Calculations on Li2CdSiSe4 (#82) (+1.2% equibiaxial strain in (001)) with DFT (PBEsol) yield a hole mass (harmonic mean over directions) of 0.838 m_e, an energy relative to the unstrained cell of 0.613 meV/atom and a mean in-plane stress, positive in tension of 0.361 GPa.
With PW91, we obtain for AgAlPt3O8 (#160) (remark: doubtful) a hole mass (harmonic mean over directions) of 6.155 m_e.